Calculated properties

LAK predicts that Ga₂Au₂TiMg₂ (space group R3̄m, rhombohedral) has a density of states within about 0.2 eV of the Fermi energy of 0.483 states/eV per atom.